Computed values

## amorphous InGaZnO4 of low density (5.24 g/cm³), O atom (bonded to 1 Ga and 3 Zn; 3.41 Å from the defect) at an O vacancy (charge +2; the missing O was bonded to 1 In, 1 Ga and 1 Zn; nearest metals In at 2.3 Å, Zn at 2.4 Å, Ga at 2.8 Å, In at 3.1 Å and Ga at 3.4 Å)
LAK on r2SCAN geometries results
remark: such values missed their lab check; a learned potential made the glass
C_Q(¹⁷O): 1.85 MHz